With HSE06, we obtain for AlBBaO4 (R3, rhombohedral) a total magnetic moment per atom of 0.00 μ_B/atom.
With r2SCAN, we obtain for Hg12K (Im-3, cubic) a volumetric mass density of 10.91 g/cm³, a signed distance to the hull of all other phases (positive above) of 25 meV per atom, an energy of cohesion of 0.57 eV per atom and a density of states at the Fermi level of 0.35 per eV per atom.
Calculations on La5NiPb3 (P63/mcm, hexagonal) with r2SCAN yield a volumetric mass density of 7.88 g/cm³, a signed distance to the hull of all other phases (positive above) of 43 meV per atom, an energy of cohesion of 4.31 eV per atom and a density of states at the Fermi level of 0.79 per eV per atom.
Calculations on Magnéli phase tetravanadium heptoxide with HSEsol yield a largest atom-resolved magnetic moment of 1.39 Bohr magnetons, a μ_0M_s of 0.65 T and a min(E_non-FM) − EFM of 7 meV per magnetic atom.
With r2SCAN+U, we obtain for Ba2FeO6U (Fm-3m, cubic) a total magnetic moment per atom of 0.60 μ_B/atom.
With the bands' velocities (r2SCAN, with PBEsol's spin-orbit correction), we obtain for B2Ta3 (P4/mbm, tetragonal) a Drude plasma frequency calculated with r2SCAN of 4.57 eV.
With r2SCAN, we obtain for In3Si23(210) (Pm-3n, cubic) a WF of 4.36 eV.
With r2SCAN+rVV10, we obtain for AgCdGaTe3 (Cm, monoclinic) a shear modulus of elasticity of 15 GPa and a tensile modulus of 40 GPa.
With r2SCAN+rVV10, from the optical spectrum, we obtain for Pt2SnBi3 (R-3) an ωp,intra of 2.95 eV.
Calculations on Sr3Ag2 (R-3) with r2SCAN yield a shear modulus of elasticity of 10 GPa and a tensile modulus of 27 GPa.
With r2SCAN, we obtain for As2O9Si3 (P63/m, hexagonal) a volume per atom of 13.6 A^3/atom.
With r2SCAN+rVV10, we obtain for Bi2PbTe4 (R-3m, rhombohedral) a fraction of the positive contribution to thermal expansion canceled by modes with negative Grüneisen parameters at 300 K (r2SCAN) of 0.00 %, a min. directional CLTE (r2SCAN, 300 K) of 13.6 ×10⁻⁶ K⁻¹ and a largest principal value of the r²SCAN thermal expansion tensor at 300 K of 18.1 ×10⁻⁶ K⁻¹.
Calculations on YCrB4 (Pbam) (temperature: 300) with Boltzmann equation in PBEsol yield an average fractional linewidth Γ/ω at T = 300 K from the phonon BTE with PBEsol force constants of 0.30 % and an interband tunnelling share of κ_lat at 300 K (Boltzmann equation, PBEsol functional) of 0.48 %.
Calculations on Al3Pd4Zn (R-3m, rhombohedral) with r2SCAN yield a volume per atom of 14.1 A^3/atom.
Calculations on Mg2N3Nb (P21/c, monoclinic) with r2SCAN yield an electronic dielectric permittivity εel (r2SCAN meta-GGA) of 7.44.
With full matrix elements in PBEsol, on HSE06's bands, we obtain for tungsten disulfide (P63/mmc, hexagonal) a mobility of electrons from a full-matrix-element calculation of 360 cm2/V·s and a hole mobility calculated with full matrix elements of 1200 cm2/V·s.